Calculated properties

Q: What does PBEsol give for Ir2ZrSiGe (I4mm) (under uniaxial strain of -1.5% in the [001] direction)?
A: The density of states within about 0.4 eV of the Fermi energy is 0.361 states/eV per atom, the ΔE vs. the undeformed cell is 3.319 meV per atom and the uniaxial normal stress (compression negative) is -4.394 GPa.

Task: estimate the optPBE-vdW result for CoZrSi (Pnma) (biaxial ε∥ = +2.4%, (010) plane).
Answer: density of states within about 0.4 eV of the Fermi energy 0.778 states/eV per atom, ΔE vs. the undeformed cell 13.68 meV per atom and mean biaxial stress (tension positive) 5.800 GPa